Calculations on the etch step (*O)2Si(OH)2 + HF(g) + NH3(g) → (*O)SiF(OH)2 + *OH + NH3(g) (HF breaking the Si-O back bond, with NH3 as the proton's relay) on amorphous SiO₂ surface bearing 4.1 OH per square nanometre (at a site where one Si atom starts bonded to O at 1.60, O at 1.63, O at 1.64, O at 1.64 Å, 1.45 nm² cell) with ωB97M-V//r²SCAN+rVV10 with a CCSD(T) cluster correction (remark: not checked against measurements; a proton is already shared or passed in the adsorbed state; one patch of a glass that a learned potential made; one site of one small amorphous model; the surface is metastable, as it has a lower form) yield an E_coads of both molecules before reaction (negative if bound) of -1.54 eV.